First-principles data

| crystal | symmetry | case | method | remark | result |
|---|---|---|---|---|---|
| orthorhombic Zn2Mg2Na4SbAs3 | Fmm2 | - | MN12-L | - | calculated VBM–CBM gap 0.75 eV |
| trigonal HfSSe | P3m1 | under 8 GPa | PBEsol0 | - | calculated VBM–CBM gap 1.19 eV |
| Al2BP2As | P3m1 | - | DFT-PBEsol | - | calculated minimum direct band gap 1.220 eV |
| cubic Cr2V | Fd-3m | in the NbCr2 lattice | DFT-PBEsol | - | lowest optical phonon frequency at Γ (imaginary shown as negative) 170.6 cm⁻¹ |
| tetragonal AgCsS | P4/nmm | - | r2SCAN0 | - | calculated VBM–CBM gap 2.89 eV |
| cubic La2CaO4 | Fd-3m | - | DD-r2SCANH+SOC | - | calculated minimum direct band gap 6.586 eV |
| tetragonal ZrHgAg2Te4 | I-42m | - | DFT-PBEsol | - | lowest optical phonon frequency at Γ (imaginary shown as negative) 20.44 cm⁻¹ |
| tetragonal Al2SrS4 | I422 | - | DFT-r2SCAN | without LO-TO splitting | highest phonon wavenumber at q = 0 (without LO–TO splitting) 518 cm⁻¹ |